* Si–O bond cleavage in SiF3-OSi(OH)2F (a cluster model of SiO2) by H3PO4 in aqueous solution, 3 additional explicit water molecules, 1 M etchant, associative mechanism: ωB97M-V/C-PCM//B3LYP-D4 (remark: this method missed its lab check) activation free energy at 25 °C (largest rise from the reactants or any earlier minimum) 48.7 kJ/mol, common logarithm of the transition-state theory (TST) rate per bond per second in 1 molar etchant at 25 °C 4.3
* cell of 16 MgO formula units in the NaCl structure with 2 Be substituting for Mg, single quasirandom supercell, space group P1, (111) film with in-plane lattice fixed to that of TiN: LDA (remark: not checked against measurements) total-energy difference (strained minus stress-free cell) 2.9 meV per formula unit, average in-plane normal stress (positive in tension) 3.0 GPa, biaxial epitaxial strain η (negative = compressive, positive = tensile) 0.86 %
* amorphous oxide with a metal composition of In:Ga:Zn = 2:1:2, O atom (bonded to 1 In, 1 Ga and 1 Zn; 1.73 Å from the defect) at an O vacancy holding two H (charge +2; as one H on metal and a hydroxyl; the missing O was bonded to 3 In and 1 Ga; nearest metals Ga at 1.8 Å, In at 2.3 Å, In at 2.5 Å, In at 2.5 Å and Ga at 3.6 Å): HSE06 on r2SCAN geometries (remark: such values missed their lab check; a learned potential made the glass) ¹⁷O QCC (C_Q) 3.31 MHz
* HZO [Pc], (C(O) + Ta(Hf)) complex, polar ortho. phase, Hf and Zr (001) planes stacked alternately, O site of coordination number 4, net charge -1, C1 defect symmetry: RPBE at r2SCAN's lattice C-Ta bond distance at the defect site 1.957 angstrom
* Si2H6 adsorbed on Si-terminated C54-TiSi2(111) precovered with 4.4 CH3CH(CH3)O per nm², 1.36 nm² cell: rev-vdW-DF2 (remark: the surface itself rearranges; the layer rearranges into a lower form than its reference; an adsorbed state may be short-lived; the search may have missed a lower arrangement of the layer) d_Si–H of the adsorbed species 1.49 angstrom, adsorbate Si–Si bond length 2.35 angstrom
* gas-phase reaction IrCp(CO)(NMe3) → IrCp(NMe3) + CO: r2SCAN-D4//PBE0-D3(BJ) (remark: not checked against measurements; a species has a lower, rearranged form) ΔH_diss(298 K) of the bond 301.3 kJ/mol
* bare Co(0001) surface, surface Co atom (bonded to 9 Co, and to Si and Cl of the adsorbate; 0.2 Å above the adsorbate-free surface's top heavy atom; one of 3 alike) beside reacted Si2Cl6 (split into Cl3Si2 (on Co) and 3 × Cl (on Co)), coverage = 1.19/nm2: r2SCAN ΔSCF on r2SCAN+rVV10 geometries (remark: its lab check passed, but had no case like this; other products may be lower; about the mean of a spin-split line) binding energy offset of the cobalt 2p3/2 photoemission peak from the substrate's own peak -0.16 eV, initial-state term of ΔE_B(Co 2p3/2) relative to the substrate line -0.20 eV, Co 2p3/2 XPS shift due to final-state effects, measured from the substrate's own peak 0.04 eV
* LaPt [Cmcm], r2SCAN-relaxed structure, a < c < b: r2SCAN + Boltzmann transport with a constant relaxation time (remark: this method missed its lab check on Hall coefficients for a constant mean free path) normal Hall coefficient at 295 K (low field along a, negative for n-type conduction) -1.15 ×10⁻¹⁰ m³/C, normal Hall coefficient at 295 K (low field along b, negative for n-type conduction) -1.06 ×10⁻¹⁰ m³/C, ordinary part of the weak-field Hall coefficient at 295 K for H//c (R_H < 0 if electron-like) -0.333 ×10⁻¹⁰ m³/C, low-field ordinary Hall constant at 295 K, averaged over field directions (positive if hole-like) -0.848 ×10⁻¹⁰ m³/C
* antipolar orthorhombic (Pbca) Hf0.5Zr0.5O2 with Gd on 3.12% of the cation sites and Ta on 3.12% of the cation sites, stress-free, one quasi-random Hf15Zr15GdTaO64 cell: PBEsol (remark: not checked against measurements) shortest pseudocubic lattice parameter 5.014 angstrom, intermediate axis length of the pseudocubic unit cell 5.066 angstrom, largest of the three pseudocubic cell lengths 5.237 angstrom
* gas-phase oxidative addition MoCp(CO)(NO) + CH3CH2I → Mo(C2H5)CpI(CO)(NO): PW6B95-D3(BJ)//ωB97X-D3(BJ) (ωB97X-V for some structures) (remark: the same calculation in ωB97M-V missed its lab check on activation energies; backside and radical paths weren't searched) enthalpy of activation at 298 K (singlet pathway, from separated reactants) -6.1 kJ/mol
* free-standing (111) slab of cubic (Fm-3m) HfO2 with 5 cation layers, 2 H2O adsorbed on each surface per 44 Å² cell: PBEsol on r2SCAN+rVV10 geometries (remark: not checked against measurements; the film left that phase as it relaxed, and what it became depends on the search) slab energy in excess of the bulk crystal and free H2O at 0 K, divided by the total area of both surfaces -0.031 J/m^2, relative energy (references: bulk monoclinic P21/c and free H2O, 0 K) 195.0 meV per cation
* cyclo[CH(SiCl3)CHCHCHCH]* → cyclo[CH(SiCl2)CHCHCHCH]* + Cl* on the Si-terminated (110) surface of Mo3Si: rev-vdW-DF2 (remark: DFT didn't follow the whole path) silicon-chlorine distance in the activated complex (bond being broken) 2.18 angstrom, imaginary frequency of the transition state (magnitude, rigid slab) 103 1/cm, net Bader charge on the adsorbate in the activated complex -0.25 e, zero-point energy correction to the forward activation energy 0.01 eV
* a-InGaO (In:Ga = 1:5), Ga atom (bonded to 5 O; 3.71 Å from the defect) at an O vacancy holding two H (charge 0; as two H on metals; the missing O was bonded to 3 Ga; nearest metals Ga at 2.0 Å, Ga at 2.0 Å, Ga at 2.5 Å, Ga at 3.2 Å and Ga at 3.6 Å): HSE06 on r2SCAN geometries (remark: such values missed their lab check; a learned potential made the glass) nuclear quadrupole coupling constant C_Q of ⁷¹Ga -22.9 MHz
* amorphous InGaZnO4, Ga atom (bonded to 5 O; 3.74 Å from the defect) at an O vacancy (charge 0; the missing O was bonded to 2 In, 1 Ga and 1 Zn; nearest metals In at 2.0 Å, In at 2.1 Å, Ga at 2.4 Å, Zn at 2.4 Å and In at 3.2 Å): r2SCAN (remark: such values missed their lab check; a learned potential made the glass) nuclear quadrupole coupling constant C_Q of ⁷¹Ga 10.7 MHz, EFG tensor asymmetry 0.25
* (101) surface of α-cristobalite SiO2 with a single-silanol density of 4.9 nm⁻², C atom (in C6H17N3Sn; bonded to 3 H and N; one of 5 alike) of the adsorbed product of the step O-Sn(NMe2)3* + H → O-Sn(NMe2)2(NMeCH2)* + H2 (earlier: Sn(NMe2)4 binds at O-H and loses NMe2 as HNMe2), coverage = 0.61/nm2: r2SCAN on r2SCAN+rVV10 geometries (remark: the product may have lower forms) Bader effective charge of carbon in the ground state 0.33 e, Bader charge of C with the core hole (hole charge included) -0.79 e, change in adsorbate Bader electron population from the ground state to the core-hole state (overestimates electron transfer) 0.08, highest minus lowest initial-state C 1s core-level shift (CLS) among like atoms 0.38 eV
* Si(CH3)3–OH + HF (aqueous Si–O cleavage, low-k organosilicate cluster model), microsolvated by 3 additional H2O, c(etchant) = 1 mol/L, direct path without an adduct: ωB97M-V/SMD//B3LYP-D4 (remark: this method missed its lab check) gas-phase electronic component of the free-energy barrier at 25 °C 231.4 kJ/mol, implicit-solvent correction to the activation free energy at 25 °C -174.8 kJ/mol, zero-point vibrational energy (ZPVE) contribution to the Gibbs energy of activation at 25 °C 0.5 kJ/mol, thermal enthalpy correction to ΔG‡ (excluding ZPE) at 25 °C 5.8 kJ/mol, entropic contribution (−TΔS‡) to the Gibbs free energy of activation at 25 °C 34.6 kJ/mol
* substitutional Cr on the W site next to S vacancy in freestanding 2H-WS2 monolayer: HSE06 most positive stable charge state 0.00 e, lower limit of the stable charge-state range -1 e
* the aqueous reaction HCl + Al(OH)2(OAlF2(H2O))(H2O) → AlF2Cl(H2O) + Al(OH)3(H2O), undissociated molecules at 1 mol/L in pure water, no explicit solvent: ωB97M-V/SMD//B3LYP-D4 (remark: checked against only a few measurements) ΔG_rxn at 25 °C 5.5 kJ/mol, electronic reaction energy 16.8 kJ/mol
* Cl–Fe pair (neutral atoms, isolated), lowest-energy electronic solution found, vs. two non-interacting atoms: scalar-relativistic PBE0 (remark: not checked against measurements) interaction energy ΔE_int at 1.1 Å 38.61 eV, interaction energy ΔE_int at 1.2 Å 23.84 eV, interaction energy ΔE_int at 1.3 Å 14.11 eV, interaction energy ΔE_int at 1.4 Å 7.575 eV, interaction energy ΔE_int at 1.5 Å 3.221 eV, interaction energy ΔE_int at 1.6 Å 0.373 eV
* pyridine adsorbed on bare β-Si3N4(0001), 0.67 intact molecules per nm²: r2SCAN+rVV10 (remark: the surface is metastable, as it has a lower form) adsorbate net charge from Bader analysis -1.12 e, E_vac(after adsorption) − E_vac(before adsorption) -0.45 eV
* elementary step SiClN(CH3)2* → N(CH3)2* + SiCl* on the Ru/Si-terminated (110) surface of RuSi in the CsCl structure type: harmonic transition-state theory on r2SCAN+rVV10//rev-vdW-DF2 (remark: the same calculation in rev-vdW-DF2 missed its lab check on barriers) log10(k_f/s⁻¹) at 200 °C 1.8, log10(k_f/s⁻¹) at 300 °C 3.9, log10(k_f/s⁻¹) at 400 °C 5.3, log10 of the reverse rate constant in s⁻¹ at 300 °C, per site at unit coverages 11.2
* aq. reaction producing TeH(GeH3) + GeH2(OH)2 from H2O + Te(GeH3)(GeH2OH), 1 M undissociated species in pure water, implicit solvent only: r2SCAN-D4/SMD//B3LYP-D4 (remark: checked against only a few measurements) ΔG_rxn at 25 °C 19.6 kJ/mol
* copper dialuminide [I4/mcm], suspended 0.8 nm diameter [110]-oriented nanowire, 30-atom Al20Cu10 repeat unit, axial transport at 300 K: PBEsol on rescaled r2SCAN geometries (remark: not checked against measurements) ballistic conductance 4.44 G₀, ballistic conductance per unit area 0.674 ×10¹⁵ S/m², conductance per unit cross section relative to bulk in the ballistic limit 0.752, conductivity relative to bulk at the same constant relaxation time 0.312
* aqueous Si-O scission with H2F3⁻ as the etching species (Si(OH)2F-OSi(OH)3 cluster for SiO2), associative alternative to the lowest reaction path identified, at 1 M etchant with 3 more explicit waters: ωB97M-V/SMD//B3LYP-D4 (remark: this method missed its lab check) activation free energy at 25 °C (largest rise from the reactants or any earlier minimum) 27.2 kJ/mol
* pristine W(110), reaction Mo(CO)6 → Mo(CO)5* + CO* at a full inhibitor layer of methanesulfonic acid (bound by MeSO3H → CH3SO3* + ½ H2; 6.1 per nm²), 1.48 nm² supercell, gas pressure 10 Pa: transition-state theory on rev-vdW-DF2//r2SCAN+rVV10 (remark: not checked against measurements; from a constrained structure, not a true saddle; with estimated vibrations) log10 of the rate constant from the adsorbed state in s⁻¹ at 250 °C -65.7
* (111) superlattice composed of the perovskites SrTiO3 and SrZrO3, cation planes per layer: 1/3, stress: 0, space group: P21/c, axes: pseudocubic, a ≤ b ≤ c: PBEsol on r2SCAN+rVV10 geometries (remark: this method missed its lab check) ion-clamped dielectric constant in the a direction 5.01, b-axis optical permittivity 5.01, optical permittivity ε_∞ along c 5.01
* pristine Cu(111), inhibitor layer of aniline (bound by aniline → C6H6N* + ½ H2), 1.48 nm² surface unit cell: r2SCAN+rVV10 (remark: this method missed its lab check on layers' densities and losses; the full layer is unfavourable at 200 °C and 100 Pa) differential adsorption reaction energy per molecule, 4.7 → 5.4 molecules/nm² (negative = exothermic) 0.00 eV, differential adsorption reaction energy per molecule, 5.4 → 6.1 molecules/nm² (negative = exothermic) 4.88 eV
* HfF4(100), ligand transfer F* + GeCl4 → Cl* + GeFCl3, which hands Cl to a top Hf atom (originally bonded to 6 F), 1.52 nm² cell: rev-vdW-DF2//r2SCAN+rVV10 (remark: r2SCAN+rVV10 missed its lab check on barriers) intrinsic barrier from the adsorbed state 0.64 eV, transition-state energy relative to the separated reactants 0.23 eV, energy barrier of the back reaction from the adsorbed products 0.28 eV, overall energy barrier, desorption included (largest energy rise from any state to any later state) 0.78 eV
* zinc-blende InP [F-43m], vacancy of P, net spin 1 μB at charge +2 and 0 μB at charge +1: HSE06 + one-dimensional multiphonon theory (remark: one charge is never the lowest (negative U); one vibration describes it poorly; other routes probably dominate; such values missed their lab check badly, and real capture can be far faster) electron capture cross section by direct multiphonon emission at 300 K for the defect in charge state +2 2.6e-18 cm², electron capture cross section by direct multiphonon emission at 150 K for the defect in charge state +2 2e-20 cm², electron capture cross section by direct multiphonon emission at 450 K for the defect in charge state +2 3.7e-17 cm², direct multiphonon electron capture coefficient at 300 K for the defect in charge state +2 1.1e-10 cm³/s, local Arrhenius activation energy of the electron-capture cross-section σ_n at about 300 K, trap charge +2 before capture 0.18 eV
* bare Ru(0001), Cl atom (in Cl4Mo; bonded to Mo, and to 2 Ru of the surface; one of 2 alike) of the adsorbed product of the step MoCl5 → MoCl4* + Cl*, coverage 0.99 per nm²: RPBE ΔSCF on r2SCAN+rVV10 geometries (remark: not checked against measurements; the product may have lower forms) Cl 2p3/2 XPS chemical shift referenced to Cl bonded to H in the free HCl molecule after addition of the adsorbate-free surface's work function -3.47 eV
* L21 MgNi2Sn: r2SCAN (remark: not checked against measurements) electron-phonon mass enhancement parameter λ 0.336, electron–phonon transport coupling parameter 0.381, ω_log 12.9 meV
* amorphous In-Ga-Zn oxide (In:Ga:Zn = 10:1:1), O atom (bonded to 3 In; to 4 In without the defect; 2.65 Å from the defect) at an O vacancy (charge +2; the missing O was bonded to 3 In; nearest metals In at 2.4 Å, In at 2.6 Å, In at 2.9 Å, In at 2.9 Å and Zn at 3.2 Å): r2SCAN (remark: such values missed their lab check; a learned potential made the glass) ¹⁷O QCC (C_Q) 5.10 MHz, EFG tensor asymmetry 0.03